Task: estimate the transition-state theory on rev-vdW-DF2//r2SCAN+rVV10 result for the reaction O-H* + MoCl5 → O-MoCl4* + HCl at a full inhibitor layer of aniline (bound by aniline + OH* → C6H6N* + H2O; 2.7 per nm²), less one molecule per cell, on amorphous MoO3 with 4.1 OH per nm² (a model of molybdenum's native oxide) (1.46 nm² cell, gas at 10 Pa) (remark: not checked against measurements; from a constrained structure, not a true saddle; one patch of a glass that a learned potential made; the constraint may raise the top; the separated products may be too high; with estimated vibrations).
Answer: log10 of the net rate per site in s⁻¹, ignoring competing reactions (250 °C) 2.5, log10 of the net rate per site in s⁻¹, ignoring competing reactions (400 °C) 2.9 and log10 of the net rate per site in s⁻¹, ignoring competing reactions (550 °C) 2.4

Q: What does transition-state theory on ωB97M-V//r2SCAN+rVV10 give for the reaction Mo(CO)6 → MoC6O6(NH2)* (in which the surface's Si-N bond parts, with what it took from the surface in brackets) at a full inhibitor layer of CF3COOH (bound by CF3COOH + NH2* → C2O2F3* + NH3; 3.4 per nm²), less one molecule per cell, on amorphous Si3N4 with 4.3 NH2 and 4.3 NH per nm² (1.16 nm² cell, gas at 10 Pa) (remark: not checked against measurements; its edge-sharing tetrahedra may be unusually reactive; one patch of a glass that a learned potential made; the slab has a lower form; with estimated vibrations)?
A: The log10 of the net rate per site in s⁻¹, ignoring competing reactions (150 °C) is -20.3, the log10 of the net rate per site in s⁻¹, ignoring competing reactions (250 °C) is -16.5 and the log10 of the net rate per site in s⁻¹, ignoring competing reactions (350 °C) is -13.9.

Task: estimate the transition-state theory on rev-vdW-DF2//r2SCAN+rVV10 result for the reaction WF6 → WF5* + F* at a full inhibitor layer of aniline (bound by aniline + OH* → C6H6N* + H2O; 4.5 per nm²), less one molecule per cell, on amorphous Al2O3 with 7.2 OH per nm² (1.11 nm² cell, gas at 10 Pa) (remark: not checked against measurements; an unconfirmed saddle; one patch of a glass that a learned potential made; the product can fall back, so it assumes a further step that takes 1 s; the slab has a lower form; with estimated vibrations).
Answer: log10 of the net rate per site in s⁻¹, ignoring competing reactions (250 °C) -13.9, log10 of the net rate per site in s⁻¹, ignoring competing reactions (400 °C) -13.1 and log10 of the net rate per site in s⁻¹, ignoring competing reactions (550 °C) -13.1

Q: What does transition-state theory on rev-vdW-DF2//r2SCAN+rVV10 give for the reaction imidazole → N2C3H3* + H* (by N-H scission) on bare Mo(110) (1.12 nm² cell, gas at 10 Pa) (remark: this method missed its lab check on sticking probabilities; with estimated vibrations)?
A: The log10 of the net rate per site in s⁻¹, ignoring competing reactions (150 °C) is 3.8, the log10 of the net rate per site in s⁻¹, ignoring competing reactions (250 °C) is 4.4, the log10 of the net rate per site in s⁻¹, ignoring competing reactions (350 °C) is 4.4 and the log10 of the net rate per site in s⁻¹, ignoring competing reactions (450 °C) is 4.4.

Task: estimate the transition-state theory on ωB97M-V//r2SCAN+rVV10 result for the reaction [C4H11O3Si]* + Ru(tmm)(CO)3 → [C4H11O3Si]Ru(tmm)(CO)2* + CO (Ru(tmm)(CO)3 = tricarbonyl(trimethylenemethane)ruthenium) at a full inhibitor layer of butyltrihydroxysilane (bound by Si(nBu)(OH)3 → SiC4H11O3* + H*; 2.8 per nm²) on methyl-terminated amorphous SiO2 with residual OH (2.8 Si-CH3 and 1.4 OH per nm²), a model of SiOCH (1.45 nm² cell, gas at 10 Pa) (remark: not checked against measurements; an unconfirmed saddle; one patch of a glass that a learned potential made; the slab may have a lower form; with estimated vibrations).
Answer: log10 of the net rate per site in s⁻¹, ignoring competing reactions (150 °C) -14.6, log10 of the net rate per site in s⁻¹, ignoring competing reactions (250 °C) -11.9 and log10 of the net rate per site in s⁻¹, ignoring competing reactions (350 °C) -10.1

Q: What does transition-state theory on rev-vdW-DF2//r2SCAN+rVV10 give for the reaction [C2H3O2]* + HfCl4 → Cl* + [C2H3O2]HfCl3* at a full inhibitor layer of acetic acid (bound by AcOH → C2H3O2* + ½ H2; 6.8 per nm²) on clean (0001) facet of Co (1.47 nm² cell, gas at 10 Pa) (remark: not checked against measurements; from a constrained structure, not a true saddle; the product can fall back, so it assumes a further step that takes 1 s; the top may be a constrained point on the way into the layer; with estimated vibrations)?
A: The log10 of the net rate per site in s⁻¹, ignoring competing reactions (150 °C) is -0.6, the log10 of the net rate per site in s⁻¹, ignoring competing reactions (250 °C) is -2.8 and the log10 of the net rate per site in s⁻¹, ignoring competing reactions (350 °C) is -4.4.

Task: estimate the transition-state theory on r2SCAN+rVV10 result for the reaction Ru(tmm)(CO)3 → Ru(tmm)(CO)2* + CO* (Ru(tmm)(CO)3 = tricarbonyl(trimethylenemethane)ruthenium) at a full inhibitor layer of 3-hexyne (bound by hexyne → C6H9* + H*; 2.6 per nm²) on clean (001) surface of C54-TiSi2 (1.57 nm² cell, gas at 10 Pa) (remark: not checked against measurements; an unconfirmed saddle; the product can fall back, so it assumes a further step that takes 1 s; the slab has a lower form; with estimated vibrations).
Answer: log10 of the net rate per site in s⁻¹, ignoring competing reactions (150 °C) -17.8, log10 of the net rate per site in s⁻¹, ignoring competing reactions (250 °C) -17.3 and log10 of the net rate per site in s⁻¹, ignoring competing reactions (350 °C) -17.0

Q: What does transition-state theory on optB88-vdW//r2SCAN+rVV10 give for the reaction AlMe3 → AlMe2* + Me* (AlMe3 = trimethylaluminium) at a full inhibitor layer of acetic acid (bound by AcOH → C2H3O2* + ½ H2; 7.6 per nm²) on clean (0001) facet of Ru (1.57 nm² cell, gas at 10 Pa) (remark: not checked against measurements; from a constrained structure, not a true saddle; the final products' energy is unknown; the inhibitors move aside, over an unknown barrier; with estimated vibrations)?
A: The log10 of the net rate per site in s⁻¹, ignoring competing reactions (150 °C) is -33.6, the log10 of the net rate per site in s⁻¹, ignoring competing reactions (250 °C) is -27.4 and the log10 of the net rate per site in s⁻¹, ignoring competing reactions (350 °C) is -23.2.

Q: What does transition-state theory on r2SCAN+rVV10 give for the reaction Ru(tmm)(CO)2* + H2 → Ru(tmm)(CO)(H2)* + CO on AlN(0001), with NH2 on three in four of the top Al atoms and NH3 on the rest, carrying the product of Ru(tmm)(CO)3 → Ru(tmm)(CO)2* + CO (1.00 nm² cell, gas at 10 Pa) (remark: not checked against measurements; the adsorbed and transition states count from slightly different forms of the surface; the polar slab has an unscreened field; the precursor's own reaction is doubtful; the reference surface relaxed to a lower form; with estimated vibrations)?
A: The log10 of the net rate per site in s⁻¹, ignoring competing reactions (150 °C) is -21.2, the log10 of the net rate per site in s⁻¹, ignoring competing reactions (250 °C) is -16.4, the log10 of the net rate per site in s⁻¹, ignoring competing reactions (350 °C) is -13.1 and the log10 of the net rate per site in s⁻¹, ignoring competing reactions (450 °C) is -10.8.

Task: estimate the transition-state theory on r2SCAN+rVV10 result for the reaction MoCl5 → MoCl4* + Cl* at a full inhibitor layer of aniline (bound by aniline + OH* → C6H6N* + H2O; 4.2 per nm²) on OH-terminated amorphous HfO2 (6.7 OH nm⁻²) (1.19 nm² cell, gas at 10 Pa) (remark: not checked against measurements; a surface atom is drawn up, over an unknown barrier; an unconfirmed saddle; one patch of a glass that a learned potential made; the adsorbed precursor is ionized, so this holds only at about one per cell; the product can fall back, so it assumes a further step that takes 1 s; with estimated vibrations).
Answer: log10 of the net rate per site in s⁻¹, ignoring competing reactions (250 °C) -13.3, log10 of the net rate per site in s⁻¹, ignoring competing reactions (400 °C) -13.4 and log10 of the net rate per site in s⁻¹, ignoring competing reactions (550 °C) -13.5

Task: estimate the transition-state theory on rev-vdW-DF2//r2SCAN+rVV10 result for the reaction Hf(MeCp)2Me(OMe) → Hf(MeCp)2(OMe)* + Me* (Hf(MeCp)2Me(OMe) = methoxo(methyl)bis(methylcyclopentadienyl)hafnium) at a full inhibitor layer of ethanol (bound by EtOH → C2H5O* + ½ H2; 6.7 per nm²) on clean (110) facet of W (1.48 nm² cell, gas at 10 Pa) (remark: not checked against measurements; a product has no bond to the surface, and might desorb; an unconfirmed saddle; the inhibitors move aside, over an unknown barrier; with estimated vibrations).
Answer: log10 of the net rate per site in s⁻¹, ignoring competing reactions (150 °C) -30.8, log10 of the net rate per site in s⁻¹, ignoring competing reactions (250 °C) -25.9 and log10 of the net rate per site in s⁻¹, ignoring competing reactions (350 °C) -22.6

Q: What does transition-state theory on rev-vdW-DF2//r2SCAN+rVV10 give for the reaction Ru(tmm)(CO)3 → Ru(tmm)(CO)2* + CO (Ru(tmm)(CO)3 = tricarbonyl(trimethylenemethane)ruthenium) at a full inhibitor layer of butanethiol (bound by BuSH + OH* → C4H9S* + H2O; 5.2 per nm²) on amorphous InGaZnO4 with 6.9 OH per nm² (1.16 nm² cell, gas at 10 Pa) (remark: not checked against measurements; from a constrained structure, not a true saddle; one patch of a glass that a learned potential made; the final products' energy is unknown; the slab has a lower form; with estimated vibrations)?
A: The log10 of the net rate per site in s⁻¹, ignoring competing reactions (150 °C) is -68.6, the log10 of the net rate per site in s⁻¹, ignoring competing reactions (250 °C) is -55.6 and the log10 of the net rate per site in s⁻¹, ignoring competing reactions (350 °C) is -46.7.

Task: estimate the transition-state theory on r2SCAN+rVV10 result for the reaction [C2H3O2]* + MoCl5 → Cl* + [C2H3O2]MoCl4* at a full inhibitor layer of acetic acid (bound by AcOH → C2H3O2* + ½ H2; 7.2 per nm²) on clean (111) facet of Pt (1.67 nm² cell, gas at 10 Pa) (remark: not checked against measurements; a product has no bond to the surface, and might desorb; an unconfirmed saddle; each molecule is taken to wait as the bound ion; the adsorbed precursor is ionized, so this holds only at about one per cell; with estimated vibrations).
Answer: log10 of the net rate per site in s⁻¹, ignoring competing reactions (250 °C) -16.5, log10 of the net rate per site in s⁻¹, ignoring competing reactions (400 °C) -12.5 and log10 of the net rate per site in s⁻¹, ignoring competing reactions (550 °C) -10.4

Task: estimate the transition-state theory on rev-vdW-DF2//r2SCAN+rVV10 result for the reaction Si(nPr)(OMe)3 → Si(nPr)(OMe)2* + OMe* (Si(nPr)(OMe)3 = trimethoxy(propyl)silane) on clean (111) facet of Cu (1.48 nm² cell, gas at 10 Pa) (remark: this method missed its lab check on sticking probabilities; the product can fall back, so it assumes a further step that takes 1 s).
Answer: log10 of the net rate per site in s⁻¹, ignoring competing reactions (150 °C) -14.8, log10 of the net rate per site in s⁻¹, ignoring competing reactions (250 °C) -14.9, log10 of the net rate per site in s⁻¹, ignoring competing reactions (350 °C) -15.0 and log10 of the net rate per site in s⁻¹, ignoring competing reactions (450 °C) -15.0

Task: estimate the transition-state theory on optB88-vdW//r2SCAN+rVV10 result for the reaction Ru(tmm)(CO)3 → Ru(tmm)(CO)2* + CO* (Ru(tmm)(CO)3 = tricarbonyl(trimethylenemethane)ruthenium) at a full inhibitor layer of HCOOH (bound by HCOOH → CHO2* + ½ H2; 5.6 per nm²) on bare (100) face of TiN (1.78 nm² cell, gas at 10 Pa) (remark: not checked against measurements; a product has no bond to the surface, and might desorb; no saddle was found; the product can fall back, so it assumes a further step that takes 1 s; the products lie above the transition state; with estimated vibrations).
Answer: log10 of the net rate per site in s⁻¹, ignoring competing reactions (150 °C) -26.4, log10 of the net rate per site in s⁻¹, ignoring competing reactions (250 °C) -23.9 and log10 of the net rate per site in s⁻¹, ignoring competing reactions (350 °C) -22.2

Task: estimate the transition-state theory on optB88-vdW//r2SCAN+rVV10 result for the reaction Hf(NMe2)4 → Hf(NMe2)3* + NMe2* (Hf(NMe2)4 = tetrakis(dimethylamido)hafnium) at a full inhibitor layer of aniline (bound by aniline → C6H6N* + ½ H2; 4.3 per nm²), less one molecule per cell, on bare NiAl(110) (0.92 nm² cell, gas at 10 Pa) (remark: not checked against measurements; a structure isn't fully relaxed; a surface atom is drawn up, over an unknown barrier; crowded by its periodic images; from a constrained structure, not a true saddle; the final products' energy is unknown; with estimated vibrations).
Answer: log10 of the net rate per site in s⁻¹, ignoring competing reactions (150 °C) -26.2, log10 of the net rate per site in s⁻¹, ignoring competing reactions (250 °C) -22.5 and log10 of the net rate per site in s⁻¹, ignoring competing reactions (350 °C) -19.9

Q: What does transition-state theory on optB88-vdW//r2SCAN+rVV10 give for the reaction Si-H* + RuCpEt(CO)2 → Si-RuEt(CO)2* + CpH (RuCpEt(CO)2 = dicarbonyl(cyclopentadienyl)(ethyl)ruthenium) on H-capped silicon (100)-(2×1) surface, one H on each atom of the dimers (1.18 nm² cell, gas at 10 Pa) (remark: r2SCAN+rVV10 missed its lab check on sticking probabilities)?
A: The log10 of the net rate per site in s⁻¹, ignoring competing reactions (150 °C) is -14.0, the log10 of the net rate per site in s⁻¹, ignoring competing reactions (250 °C) is -11.4, the log10 of the net rate per site in s⁻¹, ignoring competing reactions (350 °C) is -9.6 and the log10 of the net rate per site in s⁻¹, ignoring competing reactions (450 °C) is -8.3.

Q: What does transition-state theory on HSE06-D3(BJ)//r2SCAN+rVV10 give for the reaction Ru(tmm)(CO)3 → Ru(tmm)(CO)2* + CO (Ru(tmm)(CO)3 = tricarbonyl(trimethylenemethane)ruthenium) at a full inhibitor layer of ethanol (bound by EtOH + OH* → C2H5O* + H2O; 4.1 per nm²), less one molecule per cell, on OH-terminated amorphous TiO2 (4.1 OH nm⁻²) (1.46 nm² cell, gas at 10 Pa) (remark: not checked against measurements; an unconfirmed saddle; one patch of a glass that a learned potential made; with estimated vibrations)?
A: The log10 of the net rate per site in s⁻¹, ignoring competing reactions (150 °C) is -12.9, the log10 of the net rate per site in s⁻¹, ignoring competing reactions (250 °C) is -10.6 and the log10 of the net rate per site in s⁻¹, ignoring competing reactions (350 °C) is -9.1.

Q: What does transition-state theory on r2SCAN+rVV10 give for the reaction O-H* + MoO2Cl2 → O-MoO2Cl* + HCl at a full inhibitor layer of (dimethylamino)trimethylsilane (bound by SiMe3(NMe2) + H* → SiC3H9* + C2H7N; 3.9 per nm²), less one molecule per cell, on OH-terminated amorphous Ta2O5 (4.7 OH nm⁻²) (1.27 nm² cell, gas at 10 Pa) (remark: not checked against measurements; one patch of a glass that a learned potential made; the slab has a lower form; with estimated vibrations)?
A: The log10 of the net rate per site in s⁻¹, ignoring competing reactions (250 °C) is -0.4, the log10 of the net rate per site in s⁻¹, ignoring competing reactions (400 °C) is -0.4 and the log10 of the net rate per site in s⁻¹, ignoring competing reactions (550 °C) is -0.4.

Q: What does transition-state theory on HSE06-D3(BJ)//r2SCAN+rVV10 give for the reaction Hf(NO3)4 → Hf(NO3)3* + NO3* on amorphous WO3 with an OH density of 4.1 nm⁻², as a model of native W oxide (1.46 nm² cell, gas at 10 Pa) (remark: r2SCAN+rVV10 missed its lab check on sticking probabilities; one patch of a glass that a learned potential made; the product can fall back, so it assumes a further step that takes 1 s; the saddle covers only part of the step; with estimated vibrations)?
A: The log10 of the net rate per site in s⁻¹, ignoring competing reactions (150 °C) is -4.2, the log10 of the net rate per site in s⁻¹, ignoring competing reactions (250 °C) is -5.7, the log10 of the net rate per site in s⁻¹, ignoring competing reactions (350 °C) is -7.1 and the log10 of the net rate per site in s⁻¹, ignoring competing reactions (450 °C) is -8.1.

Q: What does transition-state theory on optB88-vdW//r2SCAN+rVV10 give for the reaction O-H* + Ru(EtCp)2 → O-Ru(EtCp)* + EtCpH (Ru(EtCp)2 = bis(ethylcyclopentadienyl)ruthenium) at a full inhibitor layer of bis(dimethylamino)dimethylsilane (bound by SiMe2(NMe2)2 + H* → SiC4H12N* + C2H7N; 2.3 per nm²), less one molecule per cell, on hydroxylated m-ZrO2(-111), bridging OH coverage 4.5 nm⁻² (1.33 nm² cell, gas at 10 Pa) (remark: not checked against measurements; with estimated vibrations)?
A: The log10 of the net rate per site in s⁻¹, ignoring competing reactions (150 °C) is -17.7, the log10 of the net rate per site in s⁻¹, ignoring competing reactions (250 °C) is -13.7 and the log10 of the net rate per site in s⁻¹, ignoring competing reactions (350 °C) is -11.8.